Relaxed structures from a DFT study of interstitial O at the As core of the 90° Shockley partial in GaAs (F-43m)

They can include metastable forms and reference structures, such as a clean host or a free molecule. Learned potentials proposed many of the starting structures, and made any amorphous part.

The defect in the dipole's cell (As288Ga288O, charge +2), relaxed in r2SCAN:
577
Lattice="19.6274 -19.6999 0.0151 21.968 19.6999 -0.0305 0 0 16.0337" pbc="T T T"
As 20.434 -16.821 0.016
Ga 22.724 -15.989 0.015
As 15.681 -13.523 0.019
As 22.621 -13.536 0.009
Ga 18.002 -12.703 0.017
As 10.983 -10.26 0.03
As 17.969 -10.244 0.012
Ga 13.313 -9.419 0.005
Ga 20.288 -9.429 0.007
As 20.322 -6.971 0.006
Ga 22.639 -6.15 0
Ga 29.481 -6.234 0.007
Ga 8.599 -6.128 0.021
Ga 15.701 -6.143 0.004
As 8.508 -3.665 0.022
As 15.824 -3.684 0
As 22.759 -3.69 -0.003
Ga 3.812 -2.872 0.016
Ga 18.185 -2.87 0.002
As 18.524 -0.424 0
Ga 1.111 0.425 0.019
As 35.446 2.848 0.025
As 21.144 2.874 -0.007
As 14.353 3 -0.005
Ga 23.478 3.711 -0.01
Ga 37.766 3.723 0
Ga 16.645 3.753 -0.005
As 30.609 6.096 0.032
As 16.711 6.186 0.003
As 23.585 6.165 -0.005
Ga 32.947 6.947 0.018
Ga 19.007 6.994 -0.005
Ga 25.917 6.974 0.001
As 12.131 9.406 -0.016
As 19.024 9.44 0
As 25.95 9.437 -0.001
Ga 14.428 10.2 0.02
Ga 21.322 10.267 -0.007
Ga 28.277 10.254 0.013
As 21.28 12.724 -0.01
As 28.249 12.722 -0.003
Ga 23.584 13.543 -0.011
As 23.472 16.002 -0.019
Ga 18.839 16.802 -0.02
As 3.463 -0.417 0.068
Ga 7.897 0.425 0.074
Ga 30.596 3.608 0.083
As 14.397 12.638 0.056
Ga 31.804 -3.088 0.156
Ga 13.899 0.618 0.245
As 32.296 -0.701 0.551
Ga 11.624 0.617 1.336
As 34.589 -0.769 1.418
As 12.234 -3.576 1.865
As 28.817 -0.481 1.937
Ga 24.333 0.428 1.926
As 10.967 2.934 1.905
As 16.984 -16.798 2.029
Ga 19.29 -15.974 2.021
As 19.173 -13.523 2.018
As 26.041 -13.505 1.992
Ga 14.472 -12.741 2.026
Ga 21.476 -12.706 2.012
As 14.467 -10.258 2.016
As 21.439 -10.253 2.009
As 28.299 -10.265 1.989
Ga 30.608 -9.521 1.999
Ga 9.819 -9.4 2.035
Ga 16.802 -9.43 2.018
Ga 23.74 -9.43 2.007
As 30.587 -7.1 1.999
As 16.84 -6.962 2.021
As 23.766 -6.978 2.004
As 9.828 -6.906 2.021
Ga 19.177 -6.151 2.012
Ga 26.07 -6.175 1.997
Ga 12.175 -6.063 1.951
As 5.022 -3.675 2.028
As 19.303 -3.69 2.016
As 26.162 -3.718 1.993
Ga 35.062 -3.133 1.991
Ga 21.641 -2.857 1.999
Ga 28.466 -2.934 2.003
Ga 14.671 -2.823 1.984
As 21.972 -0.409 1.979
Ga 17.485 0.43 2.02
Ga 39.267 0.451 1.978
As 4.237 2.874 2.005
As 17.716 2.879 2.001
As 24.641 2.874 1.982
Ga 20.026 3.706 1.998
Ga 27.017 3.666 1.993
Ga 6.488 3.761 1.966
Ga 13.214 3.823 1.977
As 27.093 6.136 1.998
As 34.111 6.054 2.011
As 13.27 6.238 2.003
As 20.13 6.159 2
Ga 29.443 6.934 2.041
Ga 8.699 7.008 1.95
Ga 15.577 6.985 2.008
Ga 22.44 6.99 1.999
As 15.58 9.42 2.02
As 22.473 9.449 1.999
As 29.466 9.424 2.016
Ga 17.871 10.243 2.005
Ga 24.789 10.269 2
As 17.828 12.693 2.001
As 24.761 12.732 1.996
Ga 20.114 13.53 1.995
Ga 27.079 13.561 2.003
As 19.998 15.987 1.985
Ga 22.282 16.82 1.981
As 21.962 19.279 1.984
Ga 32.869 -6.325 2.103
Ga 7.343 -2.81 2.064
As 15.179 -0.404 2.065
Ga 4.636 0.431 2.063
As 31.727 2.751 2.129
Ga 34.17 3.537 2.065
As 32.797 -3.898 2.208
As 7.026 -0.354 2.203
Ga 31.091 0.371 2.432
O 34.379 0.158 2.884
As 11.76 -0.37 3.672
Ga 11.17 -2.769 3.921
As 38.087 -0.41 3.932
Ga 27.663 0.398 3.889
Ga 9.859 3.81 3.937
As 9.846 6.236 3.948
As 20.44 -16.817 4.025
Ga 22.727 -15.984 4.022
As 15.699 -13.499 4.027
As 22.617 -13.537 4.017
Ga 18.017 -12.69 4.022
Ga 24.906 -12.716 4.01
As 10.984 -10.266 4.033
As 24.863 -10.272 4.009
As 17.98 -10.238 4.018
Ga 27.158 -9.478 3.998
Ga 13.305 -9.39 4.012
Ga 20.297 -9.427 4.014
As 20.329 -6.972 4.011
As 27.155 -7.045 4.002
As 13.323 -6.9 3.989
Ga 29.464 -6.338 4.006
Ga 15.679 -6.113 4.022
Ga 22.642 -6.148 4.006
Ga 8.671 -6.02 4.03
As 29.455 -3.923 3.992
As 22.758 -3.693 4.001
As 36.223 -3.75 4.028
As 15.774 -3.644 4.031
As 8.693 -3.508 4.032
Ga 3.785 -2.883 4.021
Ga 18.156 -2.85 4.015
Ga 25.073 -2.874 3.993
As 3.45 -0.426 4.021
As 25.356 -0.422 3.965
Ga 1.124 0.43 4
Ga 20.865 0.428 4.009
As 28.158 2.823 4.018
As 14.293 2.883 3.964
As 21.155 2.876 3.998
As 7.575 2.992 3.991
Ga 16.591 3.696 4.002
Ga 23.491 3.706 3.989
Ga 37.794 3.758 4.009
As 16.685 6.146 4.01
As 23.598 6.167 3.996
Ga 32.948 6.939 4.015
Ga 12.139 7.019 4.005
Ga 18.986 6.968 4.003
Ga 25.93 6.985 3.998
As 12.128 9.443 4.007
As 19.013 9.419 4.003
As 25.971 9.456 3.999
Ga 14.439 10.196 4.032
Ga 21.311 10.255 4.002
Ga 28.303 10.292 4.01
As 21.271 12.712 3.998
As 28.306 12.779 4
Ga 16.682 13.491 4.012
Ga 23.573 13.533 3.996
As 23.453 15.99 3.988
Ga 18.843 16.835 3.98
As 18.507 -0.405 4.061
Ga 14.062 0.421 4.059
Ga 35.762 0.531 4.09
As 35.473 2.949 4.076
Ga 30.584 3.596 4.124
As 30.606 6.086 4.071
As 14.417 12.625 4.067
Ga 31.665 -3.049 4.234
Ga 8.052 0.608 4.265
As 31.188 -0.642 4.758
Ga 10.322 0.611 5.353
As 28.874 -0.622 5.747
Ga 39.263 0.431 5.938
As 10.946 2.929 5.917
As 16.977 -16.812 6.038
Ga 19.283 -15.984 6.033
As 19.167 -13.53 6.029
As 26.045 -13.5 6.026
Ga 14.514 -12.688 6.032
Ga 21.471 -12.713 6.025
As 21.433 -10.259 6.021
As 28.309 -10.256 6.002
As 14.487 -10.222 6.016
Ga 30.611 -9.482 6.028
Ga 9.818 -9.401 6.034
Ga 16.818 -9.415 6.021
Ga 23.734 -9.438 6.012
As 30.605 -7.053 6.032
As 16.853 -6.956 6.014
As 23.755 -6.989 6.012
As 9.828 -6.908 6.032
Ga 26.06 -6.2 6.008
Ga 12.172 -6.062 6.012
Ga 19.186 -6.147 6.013
As 26.127 -3.753 6.005
As 5.001 -3.701 6.016
As 19.31 -3.69 6.008
As 12.225 -3.57 6.007
Ga 28.427 -3.023 5.976
Ga 21.647 -2.861 6.005
Ga 35.08 -2.932 6.03
Ga 7.313 -2.832 6.017
As 34.822 -0.472 6.041
As 21.974 -0.413 6.007
Ga 4.484 0.435 6.044
Ga 24.3 0.441 5.983
As 4.235 2.887 6.013
As 17.7 2.869 6.009
As 24.622 2.884 6
Ga 13.237 3.727 5.974
Ga 20.02 3.695 6
Ga 26.982 3.697 5.992
Ga 6.5 3.765 6.021
As 13.259 6.169 5.993
As 20.126 6.152 6.005
As 27.081 6.158 6.009
As 34.156 6.18 6.036
Ga 8.708 7.009 5.968
Ga 15.559 6.965 6.015
Ga 22.439 6.98 6
Ga 29.426 6.964 6.045
As 15.576 9.404 6.032
As 22.471 9.439 6.003
As 29.459 9.443 6.022
Ga 17.87 10.226 6.006
Ga 24.787 10.256 6.003
As 17.837 12.674 6.002
As 24.753 12.718 5.998
Ga 20.116 13.534 5.999
Ga 27.07 13.54 5.998
As 19.999 15.994 5.987
Ga 22.285 16.828 5.991
As 21.986 19.289 5.976
Ga 32.9 -6.289 6.085
Ga 14.637 -2.793 6.058
As 6.78 -0.412 6.101
Ga 17.334 0.428 6.064
As 31.929 2.827 6.149
Ga 34.249 3.727 6.084
As 32.87 -3.854 6.162
As 14.935 -0.341 6.195
Ga 32.582 0.448 6.454
As 10.189 -0.398 7.677
Ga 10.826 -2.795 7.922
As 25.496 -0.419 7.924
Ga 27.891 0.42 7.874
Ga 9.873 3.779 7.934
As 20.443 -16.819 8.036
Ga 22.73 -15.985 8.034
As 15.684 -13.523 8.038
As 22.626 -13.532 8.028
Ga 18.004 -12.701 8.034
Ga 24.907 -12.673 8.019
As 10.979 -10.242 8.049
As 17.97 -10.242 8.029
As 24.879 -10.233 8.017
Ga 13.313 -9.413 8.023
Ga 20.289 -9.428 8.024
Ga 27.183 -9.435 8.006
As 20.322 -6.969 8.022
As 27.201 -6.989 8.013
As 13.352 -6.939 7.998
Ga 29.504 -6.201 8.029
Ga 8.598 -6.127 8.036
Ga 15.701 -6.14 8.021
Ga 22.639 -6.149 8.017
As 36.235 -3.795 8.005
As 8.507 -3.664 8.037
As 15.824 -3.682 8.017
As 22.758 -3.689 8.012
As 29.56 -3.745 8.019
Ga 3.813 -2.872 8.031
Ga 18.184 -2.868 8.018
Ga 25.078 -2.861 8.001
As 18.524 -0.423 8.016
As 38.246 -0.428 7.985
Ga 1.122 0.426 8.036
Ga 20.851 0.429 7.996
Ga 35.946 0.393 7.974
As 7.626 2.89 8.004
As 21.144 2.875 8.008
As 28.189 2.857 7.974
As 14.354 3 8.012
Ga 23.478 3.711 8.003
Ga 37.764 3.721 8.023
Ga 16.645 3.753 8.011
As 30.604 6.106 8.047
As 9.841 6.208 7.966
As 16.712 6.186 8.018
As 23.585 6.166 8.01
Ga 12.14 6.982 7.994
Ga 19.008 6.994 8.01
Ga 25.917 6.975 8.015
Ga 32.936 6.973 8.032
As 12.134 9.41 8.001
As 19.025 9.441 8.013
As 25.95 9.437 8.014
Ga 14.432 10.203 8.037
Ga 21.323 10.267 8.008
Ga 28.276 10.255 8.026
As 21.281 12.724 8.004
As 28.249 12.723 8.012
Ga 16.69 13.464 8.005
Ga 23.586 13.543 8.004
As 23.473 16.001 7.995
Ga 18.853 16.807 8.002
As 3.471 -0.417 8.085
Ga 7.896 0.425 8.089
As 35.456 2.833 8.058
Ga 30.595 3.619 8.093
As 14.406 12.641 8.075
Ga 31.869 -3.013 8.219
Ga 13.899 0.618 8.263
As 32.425 -0.624 8.737
Ga 11.624 0.616 9.35
As 34.704 -0.624 9.798
As 12.234 -3.573 9.882
As 28.769 -0.474 9.942
Ga 24.324 0.43 9.939
As 10.968 2.934 9.921
As 16.993 -16.812 10.042
Ga 19.294 -15.976 10.04
As 19.173 -13.526 10.035
As 26.045 -13.502 10.009
Ga 14.471 -12.74 10.041
Ga 21.476 -12.706 10.029
As 14.466 -10.258 10.033
As 21.439 -10.254 10.025
As 28.306 -10.259 10.006
Ga 30.615 -9.511 10.015
Ga 16.8 -9.431 10.035
Ga 23.74 -9.429 10.023
As 30.603 -7.087 10.017
As 16.838 -6.963 10.038
As 23.765 -6.978 10.019
As 9.826 -6.9 10.039
Ga 19.175 -6.151 10.028
Ga 26.07 -6.173 10.012
Ga 12.175 -6.06 9.969
As 5.023 -3.676 10.044
As 19.3 -3.69 10.032
As 26.158 -3.717 10.006
Ga 35.104 -3.041 10.022
Ga 21.637 -2.857 10.013
Ga 28.461 -2.932 10.014
Ga 14.671 -2.822 10.001
As 21.966 -0.409 9.994
Ga 17.486 0.43 10.037
Ga 39.298 0.438 9.999
As 4.241 2.875 10.023
As 17.717 2.879 10.018
As 24.637 2.875 9.998
Ga 34.156 3.583 10.044
Ga 20.027 3.705 10.014
Ga 27.013 3.669 10.007
Ga 6.491 3.763 9.983
Ga 13.215 3.822 9.993
As 27.09 6.138 10.014
As 34.1 6.081 10.024
As 13.271 6.237 10.019
As 20.131 6.158 10.015
Ga 8.703 7.013 9.967
Ga 15.579 6.982 10.023
Ga 22.441 6.99 10.015
As 15.584 9.416 10.035
As 22.474 9.448 10.015
As 29.463 9.43 10.032
Ga 17.875 10.238 10.02
Ga 24.79 10.268 10.017
As 17.836 12.686 10.018
As 24.761 12.731 10.012
Ga 20.12 13.525 10.012
Ga 27.08 13.56 10.019
As 20.009 15.98 10.003
Ga 22.291 16.815 10
As 21.987 19.275 10.006
Ga 9.815 -9.391 10.055
Ga 32.889 -6.312 10.12
Ga 7.343 -2.811 10.081
As 15.181 -0.403 10.082
Ga 4.641 0.431 10.081
As 31.707 2.772 10.148
Ga 29.437 6.942 10.056
As 32.853 -3.884 10.235
As 7.029 -0.354 10.22
Ga 31.011 0.399 10.438
As 11.759 -0.369 11.688
Ga 11.169 -2.768 11.939
As 38.085 -0.425 11.934
Ga 27.637 0.403 11.908
Ga 35.698 0.424 11.885
As 20.443 -16.82 12.043
Ga 22.73 -15.984 12.04
As 15.678 -13.538 12.04
As 22.617 -13.538 12.034
Ga 17.999 -12.713 12.036
Ga 24.906 -12.717 12.027
As 17.97 -10.255 12.034
As 24.862 -10.274 12.025
Ga 27.157 -9.48 12.013
Ga 13.304 -9.39 12.029
Ga 20.288 -9.438 12.029
As 20.323 -6.98 12.027
As 27.152 -7.048 12.016
As 13.323 -6.9 12.007
Ga 29.461 -6.343 12.018
Ga 22.635 -6.153 12.021
Ga 15.679 -6.113 12.039
Ga 8.671 -6.019 12.05
As 29.448 -3.929 11.999
As 36.239 -3.774 12.04
As 22.749 -3.697 12.015
As 15.774 -3.644 12.048
Ga 3.789 -2.885 12.039
Ga 18.156 -2.851 12.032
Ga 25.063 -2.876 12.005
As 3.459 -0.427 12.041
As 25.337 -0.423 11.982
Ga 1.135 0.429 12.022
Ga 20.866 0.427 12.028
As 28.148 2.826 12.035
As 14.293 2.883 11.981
As 21.154 2.876 12.016
As 35.422 2.863 12.028
As 7.576 2.991 12.008
Ga 16.591 3.695 12.019
Ga 23.491 3.706 12.007
Ga 37.76 3.706 12.006
Ga 9.859 3.809 11.953
As 16.686 6.145 12.027
As 9.846 6.234 11.964
As 23.597 6.167 12.015
Ga 32.94 6.946 12.034
Ga 12.139 7.017 12.02
Ga 18.988 6.964 12.019
Ga 25.93 6.985 12.017
As 12.129 9.44 12.022
As 19.016 9.414 12.019
As 25.97 9.456 12.018
Ga 14.441 10.186 12.047
Ga 21.313 10.252 12.02
Ga 28.301 10.292 12.029
As 21.274 12.709 12.017
As 28.305 12.779 12.019
Ga 16.689 13.475 12.028
Ga 23.576 13.53 12.014
As 23.458 15.987 12.008
Ga 18.851 16.821 11.997
As 10.981 -10.261 12.05
As 8.692 -3.507 12.05
As 18.508 -0.406 12.079
Ga 14.062 0.421 12.075
Ga 30.567 3.615 12.139
As 30.596 6.1 12.088
As 14.424 12.611 12.08
Ga 31.659 -3.059 12.227
Ga 8.052 0.607 12.283
As 31.13 -0.654 12.72
Ga 10.322 0.611 13.371
As 28.847 -0.634 13.76
As 34.759 -0.483 13.899
As 10.946 2.928 13.934
As 16.963 -16.821 14.045
Ga 19.274 -15.989 14.044
As 19.16 -13.536 14.044
As 26.043 -13.503 14.042
Ga 14.508 -12.7 14.043
Ga 21.466 -12.718 14.04
As 21.428 -10.265 14.037
As 28.305 -10.263 14.018
As 14.484 -10.232 14.03
Ga 30.608 -9.491 14.041
Ga 16.814 -9.422 14.036
Ga 23.728 -9.444 14.027
As 30.597 -7.065 14.045
As 16.851 -6.961 14.03
As 23.747 -6.995 14.027
Ga 19.185 -6.15 14.03
Ga 26.051 -6.208 14.021
Ga 12.172 -6.063 14.03
As 26.11 -3.761 14.016
As 5.002 -3.702 14.036
As 19.31 -3.693 14.025
As 12.226 -3.57 14.024
Ga 28.407 -3.038 13.979
Ga 35.067 -2.952 14.015
Ga 21.647 -2.862 14.023
Ga 7.314 -2.833 14.036
As 21.975 -0.415 14.028
Ga 24.3 0.44 14.009
Ga 39.251 0.424 13.953
As 4.235 2.886 14.031
As 17.7 2.869 14.027
As 24.621 2.883 14.021
Ga 13.237 3.726 13.991
Ga 20.02 3.694 14.019
Ga 26.981 3.696 14.014
Ga 6.5 3.762 14.038
As 13.259 6.168 14.009
As 20.126 6.151 14.024
As 27.08 6.157 14.03
As 34.155 6.155 14.037
Ga 8.707 7.004 13.984
Ga 15.559 6.962 14.032
Ga 22.439 6.979 14.019
As 22.471 9.438 14.023
As 29.458 9.444 14.042
Ga 17.872 10.215 14.023
Ga 24.787 10.255 14.022
As 17.842 12.659 14.017
As 24.753 12.717 14.018
Ga 20.117 13.531 14.018
Ga 27.07 13.539 14.017
As 20.001 15.991 14.008
Ga 22.287 16.825 14.009
As 21.979 19.286 13.987
Ga 9.819 -9.404 14.056
As 9.828 -6.91 14.051
Ga 32.896 -6.31 14.089
Ga 14.637 -2.793 14.075
As 6.782 -0.413 14.12
Ga 4.486 0.435 14.065
Ga 17.334 0.428 14.082
Ga 34.231 3.694 14.065
Ga 29.424 6.966 14.069
As 15.576 9.4 14.05
As 32.858 -3.881 14.152
As 14.935 -0.341 14.212
As 31.905 2.825 14.152
Ga 32.511 0.435 14.384
As 10.191 -0.399 15.695
Ga 35.935 0.451 15.803
Ga 10.827 -2.796 15.94
As 25.507 -0.423 15.947
Ga 27.908 0.41 15.908
Ga 24.901 -12.681 16.035
As 24.87 -10.242 16.033
Ga 27.172 -9.45 16.021
As 27.181 -7.008 16.027
As 13.352 -6.943 16.013
As 29.508 -3.788 16.024
As 36.222 -3.81 15.999
Ga 25.081 -2.864 16.021
As 38.212 -0.429 15.989
Ga 20.852 0.428 16.016
As 7.626 2.889 16.022
As 28.191 2.85 15.994
Ga 9.872 3.778 15.951
As 9.839 6.206 15.983
Ga 12.139 6.979 16.011
Ga 16.685 13.447 16.009
